compound; system; theory; remark; formation energy with Al(s), CH4(g) and H2(g) as reference states [eV]; E_ads − E_ads(clean surface), positive if weaker [eV]
Al(CH3)2 adsorbed on Al-terminated RuAl(100) precovered with 14.9 Al per nm²; 1.07 nm² cell; rev-vdW-DF2; "this method missed its lab check on clean surfaces; the layer is metastable"; 0.61; -0.24